BaO3Zn2 [Immm], with the lattice vectors of SrZn2O3
functional: SevenNet-0 (machine-learned potential)
bulk modulus: 161 GPa

AuCs3Ge4 [Pmmn], -1% strain applied along the [010] axis
functional: GGA-PBEsol
remark: doubtful
hole mass (harmonic mean over directions): 0.408 m_e